Computed values

When Fe4Ni (space group C2/m, monoclinic) is calculated with AM05 (remark: doubtful: it includes the strain energy of another functional's geometry), the formation energy is 0.04 eV atom⁻¹.